Calculated properties

HSE06-D3(BJ)//r2SCAN+rVV10 predicts that the reaction SnCl2(g) + H* → SnHCl2* (insertion in a surface bond) at a surface Ge atom on Ge(001)-(2×1)-H surface (periodic surface cell, 2.56 nm²) (remark: not checked against measurements; a lower path may exist) has an activation barrier from the adsorbed state of 1.48 eV, a transition state energy with respect to the isolated reactants of 0.55 eV, a reverse reaction barrier of 1.41 eV and an overall kinetic barrier (largest cumulative energy climb between any state and a later one) of 1.48 eV.

HSE06-D3(BJ)//r2SCAN+rVV10 predicts that the reaction O-H* + Si(OMe)4 + MeNH2 → O-Si(OMe)3* + MeOH + MeNH2 (first ligand exchange) on α-cristobalite SiO$_2$(101) surface with 4.9 single silanol groups/nm² (slab area 1.63 nm² per cell) (remark: r2SCAN+rVV10 missed its lab check on barriers) has an E$_a$ (from the adsorbed state) of 0.53 eV, an E$_{TS}$ relative to the separated reactants of -1.38 eV, a reverse energy barrier from the product state before desorption of 0.91 eV and an overall barrier E$_b$ (biggest climb from any state to a downstream state, up to and including desorption) of 1.48 eV.

HSE06-D3(BJ)//r2SCAN+rVV10 predicts that the etch step (*Si)2(*SiH)SiF + HF(g) → (*Si)(*SiH)SiF2 + *SiH (HF breaking the Si-Si back bond; doped with P; P in place of a subsurface Si, two bonds from the site) on Si(100)-2×1 with the dangling bond of every dimer atom saturated by one H (supercell cross-section 1.18 nm²) (remark: r2SCAN+rVV10 missed its lab check on barriers; a state is metallic, and so sensitive to the k-mesh; for very heavy doping, and the dopant's effect is uncertain by about 0.1 eV; its electronic state is in doubt) has an energy barrier from the adsorbed reactants to the transition state of 1.76 eV, a barrier height relative to the separated reactants of 1.42 eV and an activation energy of the reverse reaction of 1.89 eV.